At the r²SCAN+D3(BJ) level, LiAg3Ge2O6 [No. 4] (remark: doubtful: the cell and its end members may not have kept one structure) shows an energy of mixing ΔE_mix (reference states: Ag2GeO3 and Li2GeO3, both in space group P212121) of 2.636 meV per atom.